YAuO2 in P63/mmc, (10-10) surface, 9.2 Å film; HSE06@PBE; calculated energy gap 3.39 eV
lanthanum rhodium zinc germanide La3RhZn3Ge2 in P-62m, #189; PBEsol; enthalpy of formation -0.67 eV atom⁻¹
MgIrAgIn in F-43m, (110) surface, 4.6 Å film; LDA; density of states within about 0.2 eV of the Fermi energy 0.545 states/eV per atom
W8Mo intermetallic in I4/mmm, #139; r²SCAN; density of states within about 0.2 eV of the Fermi energy 0.420 states/eV per atom
GeS2 in Fdd2, I substituting for S (site 2 of 3), 1 in 24; HSE06 (remark: doubtful: a hybrid seldom loses a moment, so this one has probably kept a false state from its start); calculated widest band gap in the vicinity of the Fermi level 1.824 eV; calculated energy gap between occupied and unoccupied states 0.000 eV; net spin magnetization integrated over the cell 0.000 μB; max. atomic spin moment ms 0.000 μB [measured: undoped GeS2 (amorphous): optical gap = 3.07 eV (298 K, Tauc gap)]
lithium lanthanum iron oxide LiLa2FeO6 in R-3, #148; PBEsol+DMFT (remark: not the ground state); largest screened d-shell local moment in the paramagnetic phase 2.833 μB; largest instantaneous d-electron local moment 3.103 μB
AgIn2AsSe2 in I-4m2, (100) surface, 4.3 Å film; WC; ionisation energy 4.60 eV
CaSe2O5 in C2/c; r²SCAN+D3(BJ); enthalpy of formation -1.59 eV atom⁻¹
lanthanum cobalt palladium antimonide LaCoPdSb2 in P4/nmm, #129, (1 1 0) surface, slab thickness = 9.0 Å; LDA (remark: doubtful: it includes the strain energy of another functional's geometry); surface energy per unit area 1.19 J/m2
copper titanium germanide CuTiGe in I4/mmm, #139, (1 0 0) surface, slab thickness = 10.8 Å; r²SCAN; average nearest-neighbor distance 2.529 Å; film thickness (nucleus to nucleus) 9.356 Å; smallest interatomic separation 2.492 Å
Sc3Pt2Sn3 intermetallic in P31m, #157, neutral scandium interstitial (Sc_i), 24-atom supercell, referenced to the pure elements; PBEsol; ΔEf 1.05 eV
yttrium copper tin sulfide YCuSnS3 in Ama2, #40; PBEsol (remark: doubtful); conduction-band effective mass 0.83 m₀
Rb2KTaNb2O9 in P3m1; LDA; hole conductivity effective mass (directional harmonic mean) 1.405 m₀; mixing enthalpy with respect to P3m1 Rb2KNb3O9 and P3m1 Rb2KTa3O9 1.809 meV atom⁻¹
SnPt3SSe7 in P3m1, #156; rVV10; density of states within about 0.4 eV of the Fermi energy 0.234 states/eV per atom
B1 AmP, (0 0 1) surface, slab thickness = 8.4 Å; PBEsol; net magnetic moment μ 3.00 Bohr magnetons per atom
Ti3Mo3Al2 intermetallic in R32, #155, (10-10) surface, slab thickness = 10.2 Å; r²SCAN; density of states within about 0.2 eV of the Fermi energy 0.962 states/eV per atom
titanium ruthenium oxide TiRu3O8 in P2/m, #10, neutral titanium vacancy (VTi), 48-atom simulation cell; HSE03; density of states within about 0.4 eV of the Fermi energy 0.374 states/eV per atom
HgGe2S2 in R-3m; HSE06; calculated widest band gap in the vicinity of the Fermi level 0.617 eV; calculated energy gap between occupied and unoccupied states 0.617 eV
iron titanium oxide FeTi2O5 in P-1, #2, fluorine atom occupying an oxygen lattice site (FO) (next to 2 Fe and 2 Ti), substitution level 1/20; PBEsol (remark: doubtful: it relaxed to a cell whose proportions differ from the given one's by over 8%); ΔE_sub -0.19 eV
Sr2AsCl in R-3m, #166; r²SCAN-L (remark: doubtful); conduction-band effective mass 0.33 m₀
Cu2ZnSnS4 in I-42m, Zr substituting for Zn, 1 in 4; WC; calculated energy gap between occupied and unoccupied states 0.000 eV
CaRuAsF in P4/nmm, #129, (1 0 0) surface, slab thickness = 8.1 Å; PBEsol; surface energy per unit area 1.37 J/m2
Sr2YTaO6 in P21/c, (010) surface, 8.8 Å film; PBEsol; EA 2.15 eV
molybdenum tin sulfide MoSn4S10 in C2/m, #12, ultrathin sheet, 2-layer slab; r²SCAN+rVV10 (remark: doubtful: the cells may differ in a second way, such as a distortion that only some of them made, so their differences needn't come from the stated change); work function φ 6.29 eV